First-principles data

We ran HSE06 on Hf$_2$IrAl$_5$ [C2/m, No. 12] and found that its bulk modulus is 128 GPa.

We ran MACE-MPA-0 (machine-learned potential) on Ca$_2$NbBiO$_6$ [R3, No. 146] and found that its bulk modulus is 91 GPa.

When AlPGeS [P3m1] is calculated with rev-vdW-DF2, the bulk modulus is 36 GPa.

We ran rVV10 on AsSeI [C2/m] and found that its bulk modulus is 24 GPa.

When ZrPd$_2$In [P4/mmm, No. 123] is calculated with MACE-MPA-0 (machine-learned potential), the bulk modulus is 77 GPa.

We ran PET-OMAD-S+D3(BJ) (machine-learned potential) on AgAlGeS$_4$ [I-4, No. 82] and found that its bulk modulus is 45 GPa.

We ran PET-OMat-S (machine-learned potential) on CdZn4Se4Te [R3m] and found that its bulk modulus is 48 GPa.

When RuH$_3$ [Pm-3m, No. 221] (with the lattice vectors of FeH$_3$) is calculated with PBEsol, the bulk modulus is 583 GPa.

We ran PBEsol on SrMnAgP [P4/nmm, No. 129] and found that its bulk modulus is 71 GPa.

We ran r2SCAN on Pb$_4$CGe$_3$ [P3m1, No. 156] and found that its bulk modulus is 37 GPa.

When MgCd$_3$Se$_3$Te [P3m1, No. 156] is calculated with r2SCAN, the bulk modulus is 48 GPa.

When SrCd$_2$InGe [I4mm, No. 107] is calculated with PET-OMAD-S (machine-learned potential), the bulk modulus is 48 GPa.

We ran r2SCAN on zinc metagermanate (ZnGeO$_3$) [R32, No. 155] and found that its bulk modulus is 211 GPa.

When CaCoCuSi$_2$ [I-4m2, No. 119] is calculated with SevenNet-0 (machine-learned potential), the bulk modulus is 107 GPa.

We ran LDA on pyrite-type iridium dioxide and found that its bulk modulus is 365 GPa.

We ran r2SCAN on RuIr$_2$Si$_2$ [P-3m1, No. 164] and found that its bulk modulus is 253 GPa.

We ran PBEsol on calcium tellurate (CaTeO$_4$) [I4$_1$/a, No. 88] and found that its bulk modulus is 85 GPa.

When GeHf$_5$N$_8$ [F-43m, No. 216] is calculated with PET-OMAD-S (machine-learned potential), the bulk modulus is 219 GPa.

We ran PET-OMat-S (machine-learned potential) on MgZn3SSe3 [P3m1] and found that its bulk modulus is 55 GPa.

We ran r2SCAN on antiperovskite Cu4N [Pm-3m] and found that its bulk modulus is 159 GPa.

When CdZr$_3$S [Cmcm, No. 63] is calculated with PBEsol, the bulk modulus is 117 GPa.

We ran PET-OMat-S (machine-learned potential) on SnGeSi$_4$N$_8$ [I-4, No. 82] and found that its bulk modulus is 214 GPa.

When Ti$_5$Pd$_2$ [I4/mmm, No. 139] is calculated with PET-OMat-S (machine-learned potential), the bulk modulus is 117 GPa.

We ran rev-vdW-DF2 on Pb$_2$HgS$_2$I$_2$ [C2/m, No. 12] and found that its bulk modulus is 23 GPa.